DFT results

formula  case  functional  remark  result
amorphous SiO2 with 4.1 OH per nm²  band of the O-H stretch of hydrogen-bonded OH bonded to Si (the 2nd highest in wavenumber of 3 such; one mode per cell) at the reacting site after the step O-H* + SiMe3(NEt2) → O-SiMe2(NEt2)* + CH4, 1.5 nm² cell  r2SCAN+rVV10  one small patch, and a learned potential made the glass; the product may have lower forms  average length of the bonds undergoing the stretching vibration 0.982 Å; interatomic force constant along the bond axis, from the Cartesian Hessian 39.7 eV/Å²; hydrogen-bonding distance r(H···O) 1.66 Å
AlN(101̄0) with 1 ML OH atop surface Al and 1 ML H atop surface N (one per site)  band of the C-H stretch of CH3 bonded to N (mixed with the antisymmetric C-H stretch of CH3 bonded to N; the 2nd highest in wavenumber of 3 such; one mode per cell) at the reacting site after the step O-H* + Hf(NMe2)4 → O-Hf(NMe2)3* + HNMe2, supercell cross-section 0.9 nm²  rev-vdW-DF2  the product may have lower forms  average length of the bonds undergoing the stretching vibration 1.111 Å
hydroxylated m-HfO₂(001) with 7.6 bridging OH/nm²  band of the antisymmetric Hf-O stretch of OH bonded to two Hf (mixed with the bend of OH bonded to two Hf; one mode per cell) at the reacting site after the step O-H* + (O)2HfCl2* → (O)3HfCl* + HCl (earlier: HfCl4 binds at O-H and loses Cl as HCl, then the grafted group loses Cl as HCl to another O-H; one surface proton had also moved), supercell cross-section 1.1 nm²  r2SCAN+rVV10  the product may have lower forms  average length of the bonds undergoing the stretching vibration 2.170 Å; interatomic force constant along the bond axis, from the Cartesian Hessian 4.4 eV/Å²
OH-terminated α-Al₂O₃(0001) with 15.3 bridging OH nm⁻²  band of the antisymmetric C-H stretch of CH3 bonded to Si (4 modes per cell) at the reacting site before the step O-H* + O-SiMe2(NMe2)* → (O)2SiMe2* + HNMe2 (earlier: SiMe2(NMe2)2 binds at O-H and loses NMe2 as HNMe2), supercell cross-section 1.4 nm²  r2SCAN+rVV10  -  average length of the bonds undergoing the stretching vibration 1.095 Å; interatomic force constant along the bond axis, from the Cartesian Hessian 30.0 eV/Å²
β-Si₃N₄(0001) with 6.0 NH₂/nm² and 6.0 NH/nm²  band of the symmetric N-H stretch of weakly hydrogen-bonded NH2 bonded to Si (one mode per cell) at the reacting site after the step N-H* + N-HfCl3* → (N)2HfCl2* + HCl (earlier: HfCl4 binds at N-H and loses Cl as HCl), supercell cross-section 1.5 nm²  PBEsol  another conformer than in r2SCAN+rVV10; the product may have lower forms  average length of the bonds undergoing the stretching vibration 1.017 Å
Ir(111) surface with a (2×2) overlayer of O in fcc hollows at 0.25 ML coverage  band of the C-H stretch of CH bonded to two C and Ir (the higher in wavenumber of 2 such; 4 modes per cell) at the reacting site after the step RuCp2 → Ru(C5H5)* + C5H5*, supercell cross-section 1.0 nm²  PBEsol  the product may have lower forms  average length of the bonds undergoing the stretching vibration 1.094 Å
Ru(0001) with 0.25 ML of O in hcp hollows, (2×2)  band of the C-C stretch of CH bonded to two C and Ru (mixed with the bend of CH bonded to two C and Ru; the highest in wavenumber of 3 such; 3 modes per cell) at the reacting site after the step RuCp2 → C10H9Ru* + H* (RuCp2 dissociates at a C-H bond of a ring), supercell cross-section 1.0 nm²  rev-vdW-DF2  the product may have lower forms  average length of the bonds undergoing the stretching vibration 1.434 Å
clean Si(111)-2 × 2 bearing adatoms  band of the Si-H stretch of SiH bonded to two Cl and Si (one mode per cell) at the reacting site after the step SiH2Cl2(g) → SiHCl2* + H* (at an adatom and the nearest rest atom (bare Si and bare Si)), supercell cross-section 1.5 nm²  rev-vdW-DF2  the product may have lower forms  average length of the bonds undergoing the stretching vibration 1.492 Å